{"formula": "AlCu", "sg": "#12", "case": "Al vacancy, Al 4i site having Cu as its 1NN at 2.43 Å, cell setting with β = 125°", "xc": "r2SCAN + dilute-defect thermodynamics", "remark": "not checked against measurements", "effective defect formation energy in the stoichiometric compound at low temperature [eV]": 1.44}